Compound; Symmetry; Functional; Result
Ca1 Co6 Hf4 Mg3; Pm; PET-OMat-S (machine-learned potential); wavenumber of the lowest-lying optical phonon at the Brillouin zone centre (negative if imaginary) 54.94 cm^-1
C54 titanium digermanide; -; DFT-r2SCAN; first-shell Ge bond distance (max.) 2.911 angstrom